HSE06 predicts that monoclinic BiSrBS4 (C2/m) (+2.4% biaxial strain in the (100) plane, other dimensions held) has a computed Eg of 2.72 eV.
PBEsol gives rhombohedral AuK2H (R-3m) a bulk modulus of 13 GPa.
HSE06 gives EuInAlGe2 (P3m1) (remark: doubtful) a density of states N(E) averaged over approximately EF ± 0.2 eV of 0.077 states/eV per atom.
M06-2X gives Ba3GeSe5 (I4/mcm) a computed minimum vertical band gap of 4.196 eV.
r2SCAN predicts that GeSe2 (I4/mcm) (on the lattice of PbSe2) (remark: doubtful: differences from other cells or methods may come from unequal k-meshes, smearings or other settings; without LO-TO splitting) has a highest optical phonon frequency at Γ of 244 cm⁻¹.
r2SCAN+SOC gives monoclinic Y6SbAs3Se2 (C2) a density of states N(E) averaged over approximately EF ± 0.4 eV of 0.287 states/eV per atom.
r2SCAN gives tetragonal GaRh2BaAs (I4mm) (+1% biaxial strain in the (100) plane) an average volume per atom of 21.6 Å^3/atom.
optB88-vdW predicts that Ir2AgAuSn8 (I4/mmm) has a density of states N(E) averaged over approximately EF ± 0.4 eV of 0.461 states/eV per atom and a mixing energy relative to IrAuSn4 and IrAgSn4 in the P4/mmm structure of 0.975 meV/atom.
HISS predicts that RbSiH3 (P21/m) has an average volume per atom of 18.4 Å^3/atom.
PBEsol predicts that Pb2Sn2TeS2Se (Cm) has a polycrystalline transverse sound velocity of 2.055 km s⁻¹ and a Debye temperature from elastic constants of 226.7 K.
r2SCAN gives tetragonal Mo3WTa2 (P4/mmm) a ρλ along the c-axis of 9.001 10⁻¹⁶ Ω m².
PET-MAD-S 1.6 (machine-learned potential) gives Sb3AlP3As (Amm2) (remark: doubtful: it relaxed to a cell whose proportions differ from the given one's by over 8%) a Voigt–Reuss–Hill shear modulus of 15.05 GPa, a Young's modulus (Voigt–Reuss–Hill average) of 40.36 GPa, a maximum zone-centre phonon frequency ω_max of the modelled cell of 297.8 cm⁻¹, a polycrystalline Poisson's ratio ν (Hill average) of 0.341, a longitudinal sound velocity vl (polycrystalline) of 3.460 km s⁻¹ and a polycrystalline transverse sound velocity of 1.700 km s⁻¹.
r2SCAN predicts that tetragonal MgK2SiS4 (I-42m) (remark: without LO-TO splitting) has a highest optical phonon frequency at Γ of 513 cm⁻¹.
PBEsol gives KRbGa2Te4 (I422) a formation enthalpy of -0.67 eV/atom.
RS-DDH predicts that rhombohedral Al2Zn3O6 (R3m) has a computed minimum vertical band gap of 4.460 eV.
r2SCAN predicts that LaPdAg2 (R3m) (on the lattice of LaPdCu2) has a density of states N(E) averaged over approximately EF ± 0.2 eV of 0.413 states/eV per atom and a Fermi-surface average of vF of 5.565 10⁵ m/s.
PBEsol predicts that Rh5Cu (P4/mmm) (at 12 GPa) has an average volume per atom of 12.7 Å^3/atom.
PBEsol gives tetragonal Mo3WTa (I4mm) a formation enthalpy of -0.12 eV/atom.
HSE06 gives orthorhombic In3BP3Sb (Amm2) a computed Eg of 0.99 eV.
r2SCAN predicts that cubic dicopper sulfide (Pn-3m) has a lowest zone-center optical phonon frequency (negative if imaginary) of -26.91 cm⁻¹.
PBEsol gives trigonal MgGeSe2 (P-3m1) an electron effective mass of 0.15 m₀.
r2SCAN+rVV10 gives tetragonal PbHgCu2S4 (I-42m) an average volume per atom of 21.9 Å^3/atom.
SevenNet-l3i5 (machine-learned potential) predicts that tetragonal NiCoBaP2 (I-4m2) (remark: without LO-TO splitting) has a highest optical phonon frequency at Γ of 336 cm⁻¹.
PBEsol gives tetragonal gallium orthovanadate (I-4) (remark: without LO-TO splitting) a highest optical phonon frequency at Γ of 984 cm⁻¹.